At the r2SCAN+rVV10 level, the reaction NH3 → NH2* + H* (dissociative adsorption) on adsorbate-free Cu(100) (surface cell area 1.01 nm²) shows a transition-state Bader charge of the reacting N atom of -1.10 e and a transition-state Bader charge of the reacting H atom of 0.02 e.

At the r2SCAN+rVV10 level, the reaction N-H* + SiHMe3 → N-SiMe3* + H2 (first ligand exchange) on β-Si3N4(0001) (NH2: 6.0/nm², NH: 6.0/nm²) (1.50 nm² surface cell) (remark: charges from the smooth valence density) shows a transition-state Bader charge of the reacting nitrogen atom of -1.89 e and a transition-state Bader charge of the reacting silicon atom of 2.81 e.